First-principles data

Formula; Symmetry; System; Functional; Result
Ag₂Sn₃Se₈; C2/m; (100) facet, film thickness 12.5 Å; DFT-PBEsol; computed band gap 0.00 eV
SnPtO₄; C2/m; -; SevenNet-l3i5+D3(BJ) (machine-learned potential); bulk modulus K 69 GPa